DFT results

Calculations on the Cl–F complex (Cl$_{\mathrm{O}}$–F$_{\mathrm{O}}$) in α-Al$_{2}$O$_{3}$ (charge +1, spin 1/2, about C1 symmetry, nucleus: Al with 5 O at 1.80 to 2.20 Å, with the most spin) with DD-PBE0 on HSE06 geometries (remark: this charge is never the stable one; the isotropic part lacks core polarization) yield an isotropic ²⁷Al hyperfine coupling a of 644 MHz and an axial ²⁷Al hyperfine coupling b (A∥ = a + 2b) of 26.6 MHz. Calculations on vanadium (V, which isn't a vacancy) on Al's site in wurtzite AlN [P63mc] (charge +1, spin 1/2, about Cs symmetry, nucleus: Al with 4 N at 1.88 to 1.92 Å, 3.12 Å from the atom with the most spin) with r2SCAN on HSE06 geometries (remark: sensitive to the k-mesh; rough, as it's sensitive to the k-mesh; the isotropic part lacks core polarization) yield an isotropic ²⁷Al hyperfine coupling a of 0.62 MHz and an axial ²⁷Al hyperfine coupling b (A∥ = a + 2b) of 0.43 MHz.